Computed values

## IrCo3Ni2 (P3m1), (11-20) surface, 5.1 Å film
r2SCAN results
density of states within about 0.2 eV of the Fermi energy: 0.914 states/eV per atom
spin polarization P close to the Fermi level: -64.24 %
largest local spin magnetic moment μ_spin: 2.138 μB

## ordered Cs2PdTe1.5Se0.5 (Pm)
r2SCAN+D3(BJ) results
remark: doubtful: the cell and its end members may not have kept one structure
ΔH_mix relative to Cs2PdTe2 (Pbam) and Cs2PdSe2 (Pbam): 6.067 meV atom⁻¹

## Bi1 Sc1 Zr1 (P4/nmm)
r2SCAN+SOC results
mean atomic volume: 24.4 Å^3/atom

## ordered Cd0.5Mg0.25Zn0.25O (P1)
PBEsol results
mean atomic volume: 13.8 Å^3/atom

## Al2 As1 B4 N5 (Cm)
LDA results
theoretical gap between the highest occupied and lowest unoccupied levels: 0.000 eV

## La2Co2GeSi (P4mm)
PBEsol+DMFT results
maximum long-time d-shell magnetic moment in the paramagnetic phase: 0.340 μB
largest equal-time local magnetic moment of any d shell: 1.433 μB

## As1 O6 Sb1 Sr1 (P312), neutral interstitial As, 27-atom supercell, referenced to the pure elements
r2SCAN+rVV10 results
formation enthalpy: 4.60 eV

## Cs1 H6 K1 Si1 (F-43m), neutral interstitial K, 72-site supercell
MS1 results
remark: doubtful: the moment doesn't fit the electron count, so bands are partly filled on this k-mesh
net spin magnetization integrated over the cell: 0.749 μB
largest local spin magnetic moment μ_spin: 0.016 μB

## HfRh3Ge2 (P63/mmc), (10-10) surface, 3.7 Å film
PET-MAD-S 1.6 (machine-learned potential) results
surface formation energy: 1.85 J/m2

## Cd4 Fe1 O1 Se4 (I-4)
PBEsol+DMFT results
maximum long-time d-shell magnetic moment in the paramagnetic phase: 3.419 μB
largest equal-time local magnetic moment of any d shell: 3.480 μB

## Mn1 Na2 O4 Sn1 (P2/m)
PBEsol+DMFT results
maximum long-time d-shell magnetic moment in the paramagnetic phase: 4.841 μB
largest equal-time local magnetic moment of any d shell: 4.857 μB

## CdZn2S2Te (P3m1), (11-20) surface, 10.2 Å film
HSE06 results
⟨d_NN⟩: 2.399 angstrom
film thickness measured between the outermost atomic centers: 9.056 angstrom
minimum atomic pair distance r_min: 2.272 angstrom

## Hg1 Rb1 Sb1 Se3 (P21/c)
PET-OMAD-S (machine-learned potential) results
formation energy: -0.53 eV atom⁻¹

## Fe3 Ir1 (Fm-3m)
r2SCAN+rVV10 results
density of states within about 0.4 eV of the Fermi energy: 0.435 states/eV per atom
spin polarization P close to the Fermi level: -23.90 %
largest local spin magnetic moment μ_spin: 3.066 μB

## Pb2CdSeTe2 (P3m1), (11-20) surface, 10.9 Å film
PBEsol results
E_vac − E_VBM: 4.84 eV

## Co1 Ga3 Ti2 (10-10) surface (P63/mmc), 4.3 Å thick film
r2SCAN results
E_vac − E_F: 4.02 eV

## cubic perovskite strontium ferrate(IV) (Pm-3m), In substituting for Fe, sublattice concentration 1/7
MS-B86bl results
density of states within about 0.4 eV of the Fermi energy: 0.174 states/eV per atom
spin polarization P close to the Fermi level: -9.81 %
net spin magnetization integrated over the cell: 22.69 μB
largest local spin magnetic moment μ_spin: 3.142 μB

## ordered Sn0.5Ge0.25Si0.25 (P63mc), neutral Sn vacancy (next to 1 Ge and 3 Sn), 32-atom supercell, referenced to the pure elements
LDA results
remark: doubtful: it includes the strain energy of another functional's geometry
formation enthalpy: 0.93 eV

## Fe1 H4 Rb2 (I4/mmm)
MACE-MPA-0 (machine-learned potential) results
formation energy: 0.00 eV atom⁻¹

## Cs2NaYCl6 (Fm-3m)
HSE06@PBE results
theoretical electronic band gap: 6.74 eV

## Al2 Co1 Y1, (001) thin film, ~14 Å thick, outermost Al replaced by Ge
HSE06 results
density of states within about 0.2 eV of the Fermi energy: 0.448 states/eV per atom

## Pb3 S1 Se3 Sn1 (P1), neutral S on the Pb site (site 2 of 3), 32-site supercell
HSE06 results
average displacement of first-nearest-neighbor atoms away from the defect site: 0.018 angstrom
greatest distance moved by any host atom: 0.428 angstrom

## beta-bismuth niobate
LDA results
remark: doubtful: it includes the strain energy of another functional's geometry
formation energy: -2.47 eV atom⁻¹

## Cu2 Sn1 Zr1 (10-10) surface (P63/mmc), 3.7 Å thick film
HSE12s results
E_vac − E_F: 3.71 eV